Calculated properties

hexagonal Laves phase TiFe2 / r²SCAN / mean Bader charge (Ti): 1.28 e / mean Bader charge (Fe): -0.64 e
Ru2GaSn (Fm-3m) / r²SCAN / interband ε2 (0.5 eV): 16 / interband ε2 (0.75 eV): 4.9 / interband ε2 (1 eV): 2.5 / interband ε2 (1.25 eV): 2.5 / interband ε2 (1.5 eV): 4.0 / interband ε2 (2 eV): 12
Ca2Fe2Ge2N (C2/m) / r²SCAN / nearest neighbours (Fe–N): 1.81 Å / nearest neighbours (Fe–Ge): 2.43 Å / nearest neighbours (Ca–N): 2.59 Å
BiCdFeO4 (Cmcm) / r²SCAN+U / hole mass (along b): 0.93 m_e / hole mass (along c): 1.3 m_e / hole mass (along a): 4.0 m_e